Crystal  Space group  Functional  Result
rhombohedral TlBiSe2  R-3m  r2SCAN, of the electrons alone, at long wavelengths  birefringence 0.115; refractive index 4.078
tetragonal LaRu2Ge2  I4/mmm  DFT-r2SCAN  density 8.58 g/cm³; energy above competing phases -129 meV/atom; cohesive energy 5.59 eV/atom; states at Fermi level 0.38 per eV per atom
orthorhombic Ba2SnS3F2  Pnma  DFT-r2SCAN  formation energy -2.46 eV/atom
monoclinic NbO(PO4)  Cc  G0W0 from r2SCAN (with r2SCAN's spin-orbit coupling added)  calculated least direct gap by G0W0 with spin-orbit coupling 5.75 eV; calculated excess of the least direct gap over the band gap by G0W0 with spin-orbit coupling 0.13 eV
orthorhombic SiAsCl  Pmn21  r2SCAN+rVV10  static dielectric constant 7.2
TaNBr  Pmmn  r2SCAN+rVV10  density 7.96 g/cm³; energy above competing phases 66 meV/atom; cohesive energy 6.05 eV/atom; states at Fermi level 0.20 per eV per atom
trigonal Sr3H4S5  P-3m1  DFT-HSE06  calculated least direct gap 4.54 eV
monoclinic K4Hf3Se14  C2/c  r2SCAN+rVV10  density 5.09 g/cm³; cohesive energy 4.08 eV/atom
Cs2GaReO6  P-1  DFT-r2SCAN  volume 21.5 Å³/atom
hexagonal MoP2Se2  P63/mmc  r2SCAN+D4  density 5.03 g/cm³; energy above competing phases 30 meV/atom
GaSn2TaO8  P2  DFT-r2SCAN  Fröhlich coupling α of the electrons 1.33; binding of the electrons' large polaron 102.1 meV; Fröhlich coupling α of the holes 5.26; binding of the holes' large polaron 428.7 meV; electronic permittivity behind the polarons 4.47; static permittivity behind the polarons 17.7
tetragonal BaPtN  P42/mmc  phonons alone in r2SCAN, at 300 K  mean free path of electrons at 300 K in r2SCAN 31.9 nm